DFT results

1. free-standing α-PbO2-type (Pbcn) SnO2(100) slab with 8 cation layers, indices in the a, b, c = 4.7, 5.7, 5.2 Å setting, adsorbate-free: r²SCAN+rVV10 (remark: not checked against measurements) σ_surf along the 5.23 Å cell vector (tension-positive convention) -2.93 N/m, surface stress component perpendicular to the 5.23 Å axis (positive in tension) -1.49 N/m, shear surface stress abs(f12) (axis 1 along the 5.23 Å lattice vector) 0.00 N/m
2. vacuum-separated ZrO2 (100) slab containing 6 cation layers and constructed from the monoclinic structure (space group P21/c), surface loading of 1 HF for every 28 Å² of each face: r²SCAN+rVV10 (remark: not checked against measurements) σ_surf along the 5.23 Å cell vector (tension-positive convention) 0.65 N/m, surface stress component perpendicular to the 5.23 Å axis (positive in tension) -0.30 N/m, shear surface stress abs(f12) (axis 1 along the 5.23 Å lattice vector) 0.05 N/m